Simulation summary

| compound | space group | system | method | remark | result | lab value |
|---|---|---|---|---|---|---|
| orthorhombic Al6TaTi | Cmmm | - | r2SCAN+rVV10 | doubtful: it includes the strain energy of another functional's geometry | enthalpy of formation -0.41 eV atom⁻¹ | - |
| Ta2Si | I4/mcm | at 4 GPa | DFT (PBEsol) | - | ρph(300 K) in the ab plane 43.47 uOhm cm; c-axis resistivity due to electron-phonon scattering at 300 K 26.00 uOhm cm; electron-phonon interaction constant lambda 0.357; electronic mean free path at T = 300 K 5.516 nm | Ta2Si (C16, I4/mcm) at ambient pressure: resistivity = 124 μΩ cm |
| hexagonal N2RuV | P-6m2 | - | MACE-MPA-0 (machine-learned potential) | - | second-order elastic constant C44 94.48 GPa; Poisson's ratio (Voigt–Reuss–Hill average) 0.349; speed of sound (longitudinal, polycrystalline) 7.664 km s⁻¹; polycrystalline transverse sound velocity 3.689 km s⁻¹; θD from the mean sound velocity 589.3 K | - |
| zinc-blende BP | - | ε_biax = -1.5% in the (001) plane | DFT (PBE) | - | one-third of the trace of the high-frequency dielectric tensor 9.189; long-wavelength refractive index n∞ averaged over polarisation directions 3.031; signed birefringence (nε − nω) 0.056 | unstrained BP (F-43m): refractive index = 3.25 (at 589 nm); unstrained BP (zinc-blende, F-43m): electronic permittivity = 8.2 |
| B2NP | P-4m2 | - | GFN1-xTB (tight binding) | - | polycrystalline transverse sound velocity 7.823 km s⁻¹; θD from the mean sound velocity 1240 K | - |
| hexagonal SrZn5 | P6/mmm | - | DFT (PBE) | - | enthalpy of formation -0.22 eV atom⁻¹ | - |
| tetragonal C4Si3Ti | P-4m2 | ε_biax = +1% in the (001) plane | DFT (PBEsol) | - | me* 0.38 m0 | - |
| TiTaW2 | P4/mmm | - | EAM (force field) | - | GH 100.8 GPa; E_Hill 262.1 GPa; second-order elastic constant C11 366.4 GPa; second-order elastic constant C12 119.6 GPa; second-order elastic constant C13 168.1 GPa; second-order elastic constant C33 322.7 GPa | - |